compound & space group & case & functional & remark & result \\
\hline
double perovskite MgLa2GeO6 & - & Cu_Ge defect, sublattice concentration 1/4 & r2SCAN+rVV10 & - & net spin moment of the cell 1 μB; largest spin moment on one atom 0.589 μB \\
B1 Mg1 Rh3 & Amm2, orthorhombic & Mg_Rh[0] defect (14-fold site), 30-atom simulation cell, with respect to the elemental phases & MS-PBEl & doubtful: it includes the strain energy of another functional's geometry & defect formation energy 0.83 eV \\
(11-20)-oriented C2 Ge1 Hf4 P1 surface & P-6m2, hexagonal & 5.0 Å thick film & r2SCAN & - & density of states within about 0.2 eV of the Fermi level 0.525 states/eV per atom \\
Bi1 Co2 F9 & P321, trigonal & O_F defect (next to 1 Co), sublattice concentration 1/27 & PBEsol & not the ground state & density of states within about 0.4 eV of the Fermi level 0.582 states/eV per atom; spin polarisation near the Fermi level -63.76 %; net spin moment of the cell 22.08 μB; largest spin moment on one atom 3.006 μB \\
(110)-oriented Cu1 Ir1 Pd1 Ti1 surface & F-43m, cubic & 8.5 Å thick film & HSE12s & doubtful: it includes the strain energy of another functional's geometry & surface energy 2.06 J/m² \\
Hf1 N6 Ti5 & P4/mmm, tetragonal & C_N defect (site 3 of 4), sublattice concentration 1/24 & HSE03 & - & density of states within about 0.4 eV of the Fermi level 0.331 states/eV per atom \\
TaNb5Ga2N2 & Amm2 & - & r2SCAN+SOC & doubtful: it includes the strain energy of another functional's geometry & energy of mixing from Ta3GaN and Nb3GaN in the Cmcm structure -2.550 meV/atom \\
(010)-oriented Cd1 Mg2 Se3 surface & Cc, monoclinic & 19.0 Å thick film & TASK & - & ionization potential 6.52 eV \\